Q: What does G₀W₀@PBEsol give for hexagonal manganese niobium sulfide MnNb3S6 (space group P6322)?
A: The τ_e at 2 eV (G₀W₀, PBEsol starting point) is 5.4 fs, the hot-electron inelastic scattering length at 2 eV by G0W0 starting from PBEsol is 0.8 nm, the hot-electron inelastic scattering length at 5 eV by G0W0 starting from PBEsol is 0.7 nm, the quasihole lifetime at 2 eV from one-shot GW on top of PBEsol is 5.3 fs, the hot-hole inelastic scattering length at 2 eV by G0W0 starting from PBEsol is 0.9 nm and the IMFP of majority-spin electrons relative to minority-spin electrons at 2 eV (single-shot GW, PBEsol orbitals) is 2.28.

Task: estimate the G₀W₀@PBEsol result for orthorhombic strontium gold nitride Sr2AuN (space group Cmcm) (start: PBEsol).
Answer: τ_e at 2 eV (G₀W₀, PBEsol starting point) 8.8 fs, hot-electron inelastic scattering length at 2 eV by G0W0 starting from PBEsol 2.6 nm, quasihole lifetime at 2 eV from one-shot GW on top of PBEsol 1.6 fs, hot-hole inelastic scattering length at 2 eV by G0W0 starting from PBEsol 0.5 nm and hot-electron inelastic scattering length at 5 eV by G0W0 starting from PBEsol 0.7 nm

Task: estimate the G₀W₀@PBEsol result for D019 YAl3 (space group P63/mmc) (start: PBEsol).
Answer: τ_e at 2 eV (G₀W₀, PBEsol starting point) 13.7 fs, hot-electron inelastic scattering length at 2 eV by G0W0 starting from PBEsol 7.4 nm, quasihole lifetime at 2 eV from one-shot GW on top of PBEsol 7.4 fs, hot-hole inelastic scattering length at 2 eV by G0W0 starting from PBEsol 4.0 nm and hot-electron inelastic scattering length at 5 eV by G0W0 starting from PBEsol 1.1 nm

Q: What does G₀W₀@PBEsol give for rhombohedral zirconium niobium carbide Zr3NbC4 (space group R-3m) (start: PBEsol)?
A: The τ_e at 2 eV (G₀W₀, PBEsol starting point) is 9.7 fs, the hot-electron inelastic scattering length at 2 eV by G0W0 starting from PBEsol is 4.7 nm, the quasihole lifetime at 2 eV from one-shot GW on top of PBEsol is 13.5 fs, the hot-hole inelastic scattering length at 2 eV by G0W0 starting from PBEsol is 5.3 nm and the hot-electron inelastic scattering length at 5 eV by G0W0 starting from PBEsol is 1.12 nm.